Calculated properties

Within ωB97M-V//ωB97X-D3(BJ), the gas-phase dissociative ionization e⁻ + HfMe(NMe2)2 → HfMe(NMe2) + NMe2⁺ (rearranged) + 2 e⁻ (remark: not checked against measurements; the spin-orbit correction may lower a closed shell slightly too much) is found to have a thermochemical threshold energy at 0 K of 9.54 eV.